rSCAN predicts that In2RbCsAs2O (#8) (remark: doubtful: it includes the strain energy of another functional's geometry) has an energy of mixing from Cs2In2As2O and Rb2In2As2O in the C2/m structure of 2.852 meV/atom.